Computed values

Within r²SCAN, the O-site N dopant in amorphous InGaZnO (In/Ga/Zn = 2/2/1) (charge -1, as a nitride ion, with N bonded to Ga at 1.88 Å, Ga at 1.89 Å, In at 2.22 Å, In at 2.29 Å) (remark: a learned potential made the glass) is found to have a highest harmonic wavenumber of the defect with the host atoms frozen of 743 1/cm and a q_Bader of that N of -1.62 e.
Within r²SCAN, Cl interstitial in amorphous InGaZnO4 (cooling rate 3 K/ps) (charge -1, as a chloride ion, with Cl bonded to Zn at 2.47 Å, Zn at 2.59 Å, Zn at 2.83 Å) (remark: a learned potential made the glass) is found to have a highest harmonic wavenumber of the defect with the host atoms frozen of 203 1/cm and a q_Bader of that Cl of -0.70 e.
Cl on O's site in amorphous In-Ga-Zn oxide (In:Ga:Zn = 1:3:2) (charge +1, as a chloride ion, with Cl bonded to Zn at 2.28 Å, In at 2.90 Å) was studied in r²SCAN (remark: a learned potential made the glass), where its highest harmonic wavenumber of the defect with the host atoms frozen equals 278 1/cm and its q_Bader of that Cl equals -0.67 e.
interstitial O in non-crystalline Ga-Zn oxide of metal ratio Ga:Zn = 5:1 (charge -2, as an oxide ion, with O bonded to Ga at 1.98 Å, Ga at 2.00 Å, Zn at 2.01 Å) was studied in r²SCAN (remark: a learned potential made the glass), where its highest harmonic wavenumber of the defect with the host atoms frozen equals 511 1/cm and its q_Bader of that O equals -1.32 e.